Calculations on neutral antisite Ag on the W sublattice (4-fold site) in monoclinic Ag1 O8 W2 Y1 in C2/m (24 atoms per supercell) with WC yield a computed largest E_g near the Fermi energy of 1.911 eV and a computed energy of the lowest unoccupied state relative to the highest occupied state of 0.000 eV.

With GGA-PBEsol, we obtain for the rhombohedral As1 Ba2 Pd6 Si1 (10-10) surface in R-3m (d_slab = 7.7 Å) an E_vac − E_VBM of 3.68 eV.

With GGA-PBEsol, we obtain for hexagonal P1 W1 in P-6m2 a bulk elastic modulus of 259 GPa.

With HSE06 hybrid DFT, we obtain for the (311) surface of Mn3Pt in Pm-3m (5.4 Å film) (remark: doubtful: it includes the strain energy of another functional's geometry) a γ_surf of 0.08 J/m^2.

Calculations on a Sc-on-Ta substitution (next to 12 Co and 4 Ta) in tetragonal Co8 Ta3 Ti1 in P-4m2 (1-in-6 replacement) with GGA-PBEsol yield a DOS within ~0.4 eV of E_F of 1.373 states/eV per atom, a spin polarization near E_F of -11.86 %, a M_tot per cell of 5.153 μ_B and a largest single-site spin moment (m_max) of 0.375 μ_B.

Calculations on monoclinic Hf1 O1 Zr1 in P2/m with HSE06 hybrid DFT yield a bulk elastic modulus of 177 GPa.

Calculations on hexagonal S2 Se6 Ta1 W3 in P-6m2 with optB88-vdW yield a formation energy of -0.71 eV per atom.

With HSE06 hybrid DFT, we obtain for tetragonal Co6 Sc4 Ta1 Zr1 in I4/mmm a formation energy of -0.48 eV per atom.

With M06-HF, we obtain for neutral antisite Al on the Ga sublattice (site 4 of 5) in monoclinic Al2 Ga5 P4 Sb3 in Cm (42 atoms per supercell) a computed largest E_g near the Fermi energy of 5.013 eV and a computed energy of the lowest unoccupied state relative to the highest occupied state of 5.013 eV.

With r2SCAN meta-GGA, we obtain for orthorhombic Mg2 Pt1 S4 in Imma (remark: doubtful: the gap is so narrow that the bands may be inverted) an effective mass of electrons of 0.38 mₑ.

With GGA-PBEsol, we obtain for the rhombohedral Ga1 In2 Sr4 (10-11) surface in R-3m (d_slab = 4.8 Å) a γ_surf of 0.63 J/m^2.

Calculations on the hexagonal C2 N2 Nb3 Ta1 (11-20) surface in P-6m2 (d_slab = 4.5 Å) with PET-OMat-S (machine-learned potential) yield a γ_surf of 2.62 J/m^2.

Calculations on the (10-10) surface of HfAuAl in P-62m (17.5 Å film) with v2-sregTM yield a DOS within ~0.2 eV of E_F of 0.535 states/eV per atom.

With MS-B86bl, we obtain for a neutral B monovacancy (site 3 of 5) in orthorhombic B6 C1 Li1 in Amm2 (64 atoms per supercell) (remark: doubtful) a M_tot per cell of 0.333 μ_B and a largest single-site spin moment (m_max) of 0.031 μ_B.

With DFT-LDA, we obtain for a Na-on-Si substitution in stishovite (SiO2) (Na doping level: 25%) a M_tot per cell of 3 μ_B and a largest single-site spin moment (m_max) of 0.548 μ_B.

Calculations on the tetragonal Al2 In1 Zn2 (100) surface in I4/mmm (d_slab = 5.9 Å) with r²SCAN+SOC yield an electron work function of 4.41 eV.

Calculations on the (001) surface of YRh4Ge2 in P42/mnm (7.7 Å film) with GGA-PBEsol yield a DOS within ~0.2 eV of E_F of 0.970 states/eV per atom.

Calculations on the orthorhombic Lu2 Pt1 (010) surface in Pnma (d_slab = 9.2 Å) with rMS-RPBEl (remark: doubtful: it includes the strain energy of another functional's geometry) yield a γ_surf of 1.18 J/m^2.

Calculations on a Gd-on-Y substitution in orthorhombic O1 Se2 Sn1 Y1 in Cmme (1-in-6 replacement) with HSE06+D3(BJ) (remark: doubtful: it includes the strain energy of another functional's geometry) yield an energy of substitution of 0.28 eV.

Calculations on hexagonal W2N3 with HSE06+D3(BJ) yield a DOS within ~0.2 eV of E_F of 0.280 states/eV per atom.

With PBEsol+D3(BJ), we obtain for the hexagonal Br3 Cs1 Mg1 (10-10) surface in P63/mmc (d_slab = 13.1 Å) an E_vac − E_VBM of 5.62 eV.

With DFT-LDA, we obtain for a Sb-on-Te substitution (site 6 of 8) in monoclinic ordered Cd0.375Zn0.625Te in Cm (1-in-24 replacement) (remark: doubtful) a M_tot per cell of 0.449 μ_B and a largest single-site spin moment (m_max) of 0.161 μ_B.

With r²SCAN+rVV10, we obtain for a Sb-on-Te substitution in trigonal Mo1 Se3 Te1 W1 in P-3m1 (1-in-8 replacement) (remark: doubtful: the moment doesn't fit the electron count, so bands are partly filled on this k-mesh) a computed largest E_g near the Fermi energy of 0.659 eV and a computed energy of the lowest unoccupied state relative to the highest occupied state of 0.000 eV.

With GGA-PBEsol, we obtain for monoclinic Mg2 O4 Sn1 Zn1 in Pm a Voigt–Reuss–Hill shear modulus of 29.07 GPa, a Hill Young's modulus E_H of 78.84 GPa and a Poisson's ratio from the Hill-averaged bulk and shear moduli of 0.356.

With r2SCAN meta-GGA, we obtain for neutral antisite Nb on the Ru sublattice (next to 1 Nb, 3 Ta and 4 Ti) in trigonal Nb1 Ru6 Ta2 Ti3 in P-3m1 (36 atoms per supercell) a DOS within ~0.4 eV of E_F of 0.748 states/eV per atom.

With r2SCAN meta-GGA, we obtain for the cubic Fe1 Hf1 Ir1 Ti1 (110) surface in F-43m (d_slab = 8.8 Å) (remark: doubtful) a net spin moment of 0.15 μ_B/atom.

Calculations on a neutral S monovacancy (site 5 of 5) in monoclinic Cd1 S5 Se1 Zn5 in Cm (36 atoms per supercell) with GGA-PBEsol (remark: doubtful: it relaxed to a cell whose proportions differ from the given one's by over 8%) yield a computed largest E_g near the Fermi energy of 1.441 eV and a computed energy of the lowest unoccupied state relative to the highest occupied state of 1.441 eV.

With DFT-LDA, we obtain for orthorhombic Cl2 H1 Na1 in Pnnm (remark: doubtful) a hole effective mass (harmonic mean over directions) of 1.422 mₑ.

Calculations on a neutral Ti monovacancy in orthorhombic Ge6 Ti2 V1 in C222 (36-atom supercell, elemental reference states) with vdW-DF3-opt2 (remark: doubtful: it includes the strain energy of another functional's geometry) yield an E_f of 3.06 eV.

With WC, we obtain for the trigonal Al1 Ge1 O3 (10-10) surface in P-31m (d_slab = 8.4 Å) an EA of 3.59 eV.

Calculations on triclinic Cd2 P3 Pb1 Sb1 Sn1 in P1 with revTPSS (remark: doubtful: the gap is so narrow that the bands may be crossed or inverted) yield a computed band-gap energy of 0.03 eV.

With r2SCAN meta-GGA, we obtain for a Bi-on-Sn substitution in orthorhombic As1 Be1 P1 Sn1 in I212121 (1-in-10 replacement) a M_tot per cell of 1 μ_B and a largest single-site spin moment (m_max) of 0.129 μ_B.